DFT results

Formula  Symmetry  System  Method  Remark  Result
SnBi2S3  Immm  -  DFT (PBE)  -  density ρ 6.918 g/cm3; ⟨dNN⟩ 2.923 Å; cell parameter a 4.616 Å; length of lattice vector b 5.844 Å; unit-cell edge length c 11.26 Å; mean S–neighbor distance (6 nearest neighbors) 2.958 Å
La2Cu2In  P4/mbm  (101) surface, 7.1 Å film  DFT (PBE)  -  density of states N(E) averaged over approximately EF ± 0.2 eV 0.929 states/eV per atom
CoAgCu2  Pmm2  neutral C interstitial, 32-atom cell, from the pure elements  DFT (PBEsol)  -  formation energy E_f 0.9 eV
Hg4Se3S  P-43m  -  PET-MAD-S 1.6 (machine-learned potential)  -  compression modulus 48 GPa
α-NaH2N  -  -  DFT (PBEsol)  -  mean high-frequency relative permittivity 2.631; static refractive index n(0) averaged over directions 1.622
MoPt2-type WPt2  -  Ta substitutional on W (TaW), 1 out of 9  DFT (PBEsol)  -  density of states N(E) averaged over approximately EF ± 0.4 eV 0.500 states/eV per atom
TiPtSe3Te  Pm  -  rev-vdW-DF2  -  density of states N(E) averaged over approximately EF ± 0.2 eV 0.205 states/eV per atom
C15 NbCr2  Fd-3m  -  r2SCAN+rVV10  doubtful  density of states N(E) averaged over approximately EF ± 0.4 eV 0.918 states/eV per atom